With RPBE, we obtain for a single Mo adatom on Cl-covered Cu(100) (θ_Cl = 0.25 ML) (remark: not checked against measurements; the added element's arrangement is assumed) a hopping diffusion barrier in the easiest direction of 1.865 eV.

With r2SCAN-D4//ωB97X-D3(BJ), we obtain for ion-pair production in the gas phase (e + MnOBr₂ → MnBr₂⁺ + O⁻ + e) (remark: not checked against measurements) a thermochemical threshold energy at 0 K of 11.88 eV.

Calculations on Re substituting for Mo at the Σ5 (310)[001] symmetric tilt grain boundary in bcc Mo (uniaxial tensile strain along the GB normal at 0 K with fixed transverse dimensions, one rhenium atom per 0.31 nm² of GB, bicrystal of 52 sites, 5.2 Å wide at its narrowest, 13 Å between GBs) with DFT-PBEsol (remark: not checked against measurements; too small to tell from the scatter between runs) yield a change in the ideal tensile strength from the clean boundary's of -6.0 %.

Calculations on the gas-phase dissociative ionization e⁻ + Hf(tBu)Cl3 → HfCl3 + tBu⁺ + 2 e⁻ with ωB97M-V//ωB97X-D3(BJ) (remark: not checked against measurements) yield a thermochemical threshold energy at 0 K of 9.60 eV.

Calculations on gaseous BMe2(iPr) (name: isopropyldimethylborane) with binary-encounter-Bethe (BEB) theory on Hartree-Fock orbitals with an ωB97M-V threshold (remark: not checked against measurements) yield an electron-impact ionization rate coefficient (Maxwellian electrons, kT = 2 eV) of 2.4e-16 m³/s, an electron-impact ionization rate coefficient (Maxwellian electrons, kT = 3 eV) of 2.3e-15 m³/s, an electron-impact ionization rate coefficient (Maxwellian electrons, kT = 5 eV) of 1.8e-14 m³/s and an electron-impact ionization rate coefficient (Maxwellian electrons, kT = 10 eV) of 1e-13 m³/s.

With LC-ωPBE-D3(BJ)/SMD//B3LYP-D4, we obtain for OH⁻-induced rupture of the Si–H bond of SiF₃-H in aqueous media (3 added explicit waters, c(etchant) = 1 mol/L, along the associative path) (remark: this method missed its lab check) a Gibbs energy of the reactant complex relative to the separated reactants (25 °C) of 34.4 kJ/mol, a Gibbs energy of the intermediate relative to the separated reactants (adduct, 25 °C) of -72.6 kJ/mol, a Gibbs energy of the second transition state relative to the separated reactants (Si-O forms, Si-H breaks and 3 H transfers, 25 °C) of 22.3 kJ/mol and a Gibbs energy of the product complex relative to the separated reactants (25 °C) of -158.8 kJ/mol.

With r2SCAN+rVV10, we obtain for Ti-doped monoclinic Hf₀.₅Zr₀.₅O₂ (P21/c) with 12.5% of cation sites substituted (Hf₁₄Zr₁₄Ti₄O₆₄ SQS supercell, one configuration, matched to the polar phase's (001) plane at +2% biaxial strain, own lowest-energy orientation) a mean Born effective charge of Ti of 5.16 e, a mean Born effective charge of Hf of 5.23 e, a mean Born effective charge of Zr of 5.30 e and a mean Born effective charge of O of -2.63 e.

Calculations on a surface Zr atom (bonded to 6 O, and to 2 F of the adsorbate; 0.4 Å below the adsorbate-free surface's top heavy atom) beside reacted XeF2 (split into Xe (on Zr) and 2 × F (on Zr)) on bare m-ZrO₂(1̄11) surface (0.75 nm⁻² coverage) with r2SCAN+rVV10 (remark: other products may be lower) yield a shortest bond length Zr-O of 2.01 Å, a longest bond length Zr-O of 2.64 Å, a shortest bond length Zr-F (to the adsorbate) of 1.91 Å and a longest bond length Zr-F (to the adsorbate) of 2.40 Å.

Calculations on the (110) APB in zinc telluride (space group #216) (with in-plane displacement from the ideal configuration, n-type, carrier density 2×10²⁰ cm⁻³) with DFT-r2SCAN (remark: not checked against measurements) yield a fault energy of 1113 mJ/m².

Calculations on substitutional Hf on the Mo site next to Se vacancy in freestanding 2H-MoSe₂ monolayer with DFT-HSE06 (remark: such values missed their lab check) yield a transition level above valence band (-1/-2) of 1.58 eV, a transition level below conduction band (-1/-2) of 0.40 eV and a transition level relative to the vacuum level (-1/-2) of -4.14 eV.

With PBE0-D3(BJ)//ωB97X-D3(BJ), we obtain for the gas-phase ligand exchange Ir(acac)(CO)2 + SiH(CH3)3 → IrH(CO)2 + Si(CH3)3(OC(CH3)(CHC(CH3)(O))) (acac: acetylacetonate) (remark: not checked against measurements) a transition-state enthalpy at 298 K (relative to the separated reactants, singlet path, step 1 of 2) of 63.7 kJ/mol.

With ωB97M-V/SMD//B3LYP-D4, we obtain for the second intermediate in the aqueous cleavage of the Ge-Ge bond of Ge(GeH3)(OH)2-GeH3 (a cluster model of germanium) by OH⁻ (3 further explicit waters, etchant at 1 mol/L, associative path; at this point: with the bond broken and a new group on the center) an intrinsic atomic orbital charge on the central Ge of 1.34 e and an intrinsic atomic orbital charge on the leaving Ge of -0.40 e.

With harmonic transition-state theory on optB88-vdW//rev-vdW-DF2, we obtain for iodine loss from adsorbed SiFI (SiFI* → SiF* + I*) on the Ni/Si-terminated NiSi(010) slab with bulk axes b < a < c (remark: the same calculation in rev-vdW-DF2 missed its lab check on barriers) a log10 of the forward rate constant in s⁻¹ (200 °C) of 10.3, a log10 of the forward rate constant in s⁻¹ (300 °C) of 10.7, a log10 of the forward rate constant in s⁻¹ (400 °C) of 11.1 and a log10 of the backward rate constant in s⁻¹ (300 °C, per site at unit coverages) of 7.9.

With HSE06 on r2SCAN geometries, we obtain for an O atom (bonded to 1 In, 1 Ga and 1 Zn; to 1 In, 1 Ga and 2 Zn without the defect; 2.84 Å from the defect) at an O vacancy (charge 0; the missing O was bonded to 1 In and 2 Ga; nearest metals Ga at 1.7 Å, In at 1.9 Å, Ga at 2.4 Å, In at 3.3 Å and Ga at 3.4 Å) in amorphous InGaZnO4 (cooled at 3 K/ps) (remark: such values missed their lab check; a learned potential made the glass) a quadrupole coupling C_Q of ¹⁷O of -4.10 MHz.

Calculations on gaseous PhCHO (name: benzaldehyde) with B2GP-PLYP-D3(BJ)//ωB97X-D3(BJ) (remark: not checked against measurements) yield a vertical electron affinity of -0.01 eV and an anion vertical detachment energy of 0.43 eV.

With r2SCAN+rVV10, we obtain for MeOH adsorbed on fluorinated bixbyite Y2O3(111), with 3.1 bridging F per nm² (adsorbed as the whole molecule, 0.52 per square nanometre) a shortest bond from adsorbate O to surface Y of 2.41 Å, a shortest hydrogen bond (O-H···F, from the adsorbate's H to the acceptor) of 1.61 Å, a largest change in O-H bond length on adsorption of 0.029 Å, a largest change in C-O bond length on adsorption of 0.012 Å and a largest change in C-H bond length on adsorption of -0.003 Å.

Calculations on electron-impact ion-pair formation from gas-phase GeF(NH₂)₃ yielding GeF(NH₂)₂⁺ and NH₂⁻ with ωB97M-V//ωB97X-D3(BJ) (remark: not checked against measurements) yield a thermochemical threshold energy at 0 K of 10.20 eV.

With harmonic transition-state theory on rev-vdW-DF2, we obtain for the reaction Al(CH3)3Br* → Al(CH3)2Br* + CH3* on Al-terminated Al3Ti(110) (remark: this method missed its lab check on barriers; only an estimate, as no saddle converged; further bonds break past the saddle) a log10 of the forward rate constant in s⁻¹ (200 °C) of 9.1, a log10 of the forward rate constant in s⁻¹ (300 °C) of 9.7 and a log10 of the forward rate constant in s⁻¹ (400 °C) of 10.2.

With r2SCAN on r2SCAN+rVV10 geometries, we obtain for a surface W atom (bonded to 10 W, and to C of the adsorbate; level with the adsorbate-free surface's top heavy atom; one of 2 alike) beside reacted HfCp2Me2 (split into C10H10Hf (on W) and 2 × CH3 (on W)) on adsorbate-free W(110) (0.88 nm⁻² coverage) (remark: other products may be lower) a Bader charge of W (ground state) of 0.23 e and a Bader charge of W (with the core hole, counting its charge) of -0.36 e.

Calculations on the band of the symmetric Mo-O stretch of O bonded to Mo and Zn (mixed with the skeletal bend at Zn bonded to four O; one mode per cell) at the reacting site after the step O-H* + MoO2Cl2 → O-MoO2Cl* + HCl on hydroxylated (0001)-oriented wurtzite ZnO surface with 5.6 × 10¹⁴ bridging OH/cm² (cell covering 1.1 square nanometres) with DFT-PBEsol (remark: such values missed their lab check in r2SCAN+rVV10; the slab has an unscreened polarization field; the product may have lower forms) yield a harmonic wavenumber of 832 cm-1.

With rev-vdW-DF2//PBE0-D3(BJ), we obtain for the gas-phase reaction CH3NC(CH3)NCO → CH3C(N)NCO + CH3 (remark: not checked against measurements) a reaction enthalpy at 298 K of 336.7 kJ/mol.

With r2SCAN-D4/SMD//B3LYP-D4, we obtain for the aqueous oxidation of the Si-H bond of SiH(SiH3)2-H (a cluster model of silicon) by HOCl (3 further explicit waters, etchant at 1 mol/L, one-step oxidation) (remark: this method missed its lab check; B3LYP-D4 and ωB97M-V disagree, so the saddle may be misplaced) a Gibbs energy barrier at 25 °C (largest rise from the reactants or any minimum reached first) of 85.7 kJ/mol and a log10 of the Eyring rate per bond in s⁻¹ (25 °C, 1 mol/L of etchant) of -2.2.

Calculations on the band of the umbrella of CH3 bonded to C (mixed with the wag of CH2 bonded to C and N; 3 modes per cell) at the reacting site after the step O-H* + Hf(NEtMe)4 → O-Hf(NEtMe)3* + HNEtMe on Ge(100)-(2×1) surface made up of H–Ge–Ge–OH dimers with all OH groups on one side of the row (cell covering 1.3 square nanometres) with r2SCAN+rVV10 (remark: the product may have lower forms) yield a harmonic wavenumber (intensity-weighted mean) of 1386 cm-1.

With ωB97X-D3(BJ), we obtain for gaseous InCl2(OCH2CF3) (name: dichloro(2,2,2-trifluoroethoxo)indium) a Hirshfeld charge on the In atom of 0.68 e, a least positive Hirshfeld charge on one Cl atom of -0.24 e, a most positive Hirshfeld charge on one Cl atom of -0.22 e and a Hirshfeld charge on the 2,2,2-trifluoroethoxo ligand of -0.22 e.